First-principles data

With LAK ΔSCF on r2SCAN geometries, we obtain for an O atom (neighbours Ga at 1.82 Å (which has 4 O), In at 2.05 Å (5 O), In at 2.25 Å (4 O); 3.21 Å from the defect) at an O vacancy holding one H (charge -1; as H on metal; the missing O was bonded to 2 In and 1 Ga; nearest metals In at 1.9 Å, Ga at 1.9 Å, In at 2.1 Å, Zn at 3.9 Å and Zn at 3.9 Å) in low-density a-InGaZnO<sub>4</sub> model with ρ = 5.53 g·cm⁻³ (remark: not checked against measurements; a learned potential made the glass; metals trap two of the electrons, and in HSE06 such forms are almost never as stable as charge +1; without the cell's charged background, about 0.2 eV higher per unit of positive charge) an E<sub>B</sub>(O 1s) − ⟨E<sub>B</sub>(O 1s, defect-free film)⟩ of -0.68 eV.